DFT results

r²SCAN gives Y₃Si₃O₁₀F [P2₁/c, no. 14] a shear modulus of 61 GPa and an elastic modulus (E) of 157 GPa.
r²SCAN gives Rb2TiTeO6 [R3] a shear modulus of 34 GPa and an elastic modulus (E) of 88 GPa.
r²SCAN predicts that AlB2-type DyGa₂ has a shear modulus of 64 GPa and an elastic modulus (E) of 153 GPa.
r²SCAN predicts that intermetallic Dy₂Ga₂Al [C2/m, no. 12] has a shear modulus of 54 GPa and an elastic modulus (E) of 131 GPa.